DFT results

[LAK] trigonal MoSi4C5 in No. 156, neutral Va_Mo defect, 40-atom cell, from the pure elements (remark: doubtful: it includes the strain energy of another functional's geometry): E_f = 1.9 eV
[DFT (PBE)] trigonal Mg8S7Se in No. 156, neutral Va_Mg defect (site 7 of 8), 48-atom cell, from the pure elements: E_f = 6.0 eV
[DFT-LDA] tetragonal TiHfN2 in No. 123, neutral Va_Ti defect, 32-atom cell, from the pure elements: E_f = 3.2 eV
[DFT (PBEsol)] monoclinic GaAlIn2As3Sb in No. 6, neutral In_As defect (next to 2 Al, 1 Ga and 1 In), 32-atom cell, from the pure elements: E_f = 2.3 eV
[SevenNet-0 (machine-learned potential)] ZrSnTe4 in P3m1, neutral O interstitial, 24-atom cell, from the pure elements (remark: doubtful: it includes the strain energy of another functional's geometry): E_f = -2.6 eV
[PET-OMat-S (machine-learned potential)] Zn3SeTe2 in P3m1, neutral Se-on-Te antisite (site 1 of 2), 24-atom cell, from the pure elements: E_f = -0.4 eV
[PET-OMAD-S (machine-learned potential)] monoclinic Sn5GeSi4 in No. 8, neutral Ge_i defect, 30-atom cell, from the pure elements: E_f = 1.4 eV
[PET-OMat-S (machine-learned potential)] cubic BiRuY in No. 216, neutral Va_Y defect, 24-atom cell, from the pure elements: E_f = 2.9 eV
[rVV10] alpha-MoCl3 in C2/m, neutral Mo vacancy, 32-atom cell, Cl-rich: E_f = -2.4 eV
[DFT (PBEsol)] B1 ZrN, neutral Va_Zr defect, 32-atom cell, N-rich (remark: doubtful): E_f = -0.3 eV
[DFT (PBE)] hexagonal Ru6MoW in No. 187, neutral Va_Ru defect (site 2 of 2), 24-atom cell, from the pure elements: E_f = 2.8 eV
[PET-MAD-S 1.6 (machine-learned potential)] rhombohedral Sn4S4SeTe3 in No. 160, neutral Va_S defect (site 1 of 2), 24-atom cell, from the pure elements: E_f = 1.4 eV
[SevenNet-0 (machine-learned potential)] MgIr2O4 in Fd-3m, neutral Mg vacancy, 28-atom cell, from the pure elements: E_f = 1.9 eV
[MACE-MPA-0 (machine-learned potential)] orthorhombic ZrHf3O8 in No. 38, neutral Va_Hf defect (site 2 of 2), 24-atom cell, from the pure elements: E_f = 16.3 eV
[PET-OMAD-S (machine-learned potential)] monoclinic PtSSe in No. 11, neutral Va_S defect, 24-atom cell, from the pure elements (remark: doubtful: it includes the strain energy of another functional's geometry): E_f = 1.8 eV
[PET-OMAD-S (machine-learned potential)] orthorhombic MoTiN2 in No. 25, neutral Va_N defect (next to 4 Mo and 2 Ti), 32-atom cell, from the pure elements: E_f = 3.0 eV
[rSCAN] wurtzite BP in P63mc, neutral B-on-P antisite, 36-atom cell, P-rich (remark: doubtful: it includes the strain energy of another functional's geometry): E_f = 4.5 eV
[DFT (PBEsol)] monoclinic Sn2Si3Ge5 in No. 8, neutral Ge_Si defect (site 1 of 2), 30-atom cell, from the pure elements: E_f = -0.1 eV
[DFT-LDA] cubic Au2O in No. 224, neutral Au_i defect, 24-atom cell, Au-rich (remark: doubtful: it includes the strain energy of another functional's geometry): E_f = 0.9 eV
[DFT (PBEsol)] Mg4CdZnO6 in P-3m1, neutral Zn-on-Cd antisite, 48-atom cell, from the pure elements: E_f = -0.6 eV
[DFT-LDA] monoclinic Al5Co in No. 10, neutral Va_Al defect (next to 8 Al and 4 Co), 36-atom cell, Al-rich (remark: doubtful: it includes the strain energy of another functional's geometry): E_f = 0.8 eV
[DFT (PBE)] tetragonal Al4CuCo in No. 123, neutral Al_Cu defect, 24-atom cell, from the pure elements (remark: doubtful: it includes the strain energy of another functional's geometry): E_f = 1.1 eV
[DFT (PBE)] trigonal WNbS3Te in No. 156, neutral Va_Te defect, under +0.8% of biaxial strain in the (0001) plane (on the ordered crystal's own axes), 24-atom cell, from the pure elements (remark: doubtful: it includes the strain energy of another functional's geometry): E_f = 1.7 eV
[AM05] orthorhombic Ti2ZrPb3O9 in No. 25, neutral Zr_Pb defect (site 2 of 2), 30-atom cell, from the pure elements (remark: doubtful: it includes the strain energy of another functional's geometry): E_f = -2.1 eV
[DFT-LDA] hexagonal MoSeTe in No. 187, neutral Se_Mo defect (next to 6 Te), 24-atom cell, from the pure elements (remark: doubtful: it includes the strain energy of another functional's geometry): E_f = 2.7 eV
[SevenNet-l3i5 (machine-learned potential)] tetragonal PbSiGe2 in No. 115, neutral Ge_i defect, 32-atom cell, from the pure elements (remark: doubtful: the cells may differ in a second way, such as a distortion that only some of them made, so their differences needn't come from the stated change): E_f = 2.0 eV
[r2SCAN meta-GGA] tetragonal Zn2SiGeAs4 in No. 82, neutral Si_Ge defect, 40-atom cell, from the pure elements: E_f = -0.2 eV
[PBEsol+D3] defect chalcopyrite Ga2CdSe4, neutral Va_Cd defect, 35-atom cell, from the pure elements (remark: doubtful: it includes the strain energy of another functional's geometry): E_f = 3.2 eV
[LAK] hexagonal MoP in No. 194, neutral Va_Mo defect (site 2 of 2), 32-atom cell, Mo-rich (remark: doubtful: it includes the strain energy of another functional's geometry): E_f = 1.4 eV
[WC] trigonal ZnCdMg2Te4 in No. 156, neutral Va_Te defect (next to 4 Mg), 32-atom cell, from the pure elements (remark: doubtful: it includes the strain energy of another functional's geometry): E_f = 3.3 eV
[DFT (PBE)] PbCdPF in P4/nmm, neutral Cd-on-Pb antisite, 32-atom cell, from the pure elements (remark: doubtful: it includes the strain energy of another functional's geometry): E_f = 0.7 eV
[r2SCAN+SOC] VW2N3 in Amm2, neutral W vacancy (site 1 of 2), 30-atom cell, from the pure elements (remark: doubtful: it includes the strain energy of another functional's geometry): E_f = -2.6 eV